tetragonal tungsten titanium oxide (WTiO4) (I-4m2), (100) face, 3.9-Å-thick slab / DFT-PBEsol / mean NN distance: 1.848 Å / distance between the top and bottom atomic planes of the slab: 2.901 Å / minimum interatomic distance: 1.767 Å
In6Te3Se2S, 2D form / DFT-PBEsol (remark: doubtful) / conduction band minimum below the vacuum level: 4.18 eV
Sn3SeTe2 (P-3m1), Br substituting for Se, 1 in 4 / DFT (LDA) / substitutional energy: 0.07 eV
tetragonal HfO2(100) surface, 10.8-Å-thick slab / HSE06@PBE / computed band gap E_g: 5.54 eV [measured: HfO2 (phase not stated): band gap 5.6 eV (approximate, gate dielectric)]